[DFT-r2SCAN] Ti3C2N (P-3m1, trigonal): formation energy = -1.34 eV/atom